Simulation summary

Sc2Co3Cu2Au2 (Fmm2, orthorhombic) was studied in DFT-r2SCAN, where its mean distance from Au to its 13 nearest neighbours equals 2.826 Å.